First-principles data

[RPBE] S-decorated (10-12)[1-210] symmetric tilt grain boundary in hcp Ru, 1.46 solute atoms per nm² (remark: the same calculation in r2SCAN missed its lab check): segregation energy from its most stable site in bulk Ru (negative if bound) (most stable site) = -1.32 eV